Computed values

We ran DFT (PBE) on L12 FeCu3 (Pm-3m, no. 221) (remark: not the ground state; doubtful: it includes the strain energy of another functional's geometry) and found that its energy of mixing from Cu and Fe in the Fm-3m structure is 179.3 meV/atom.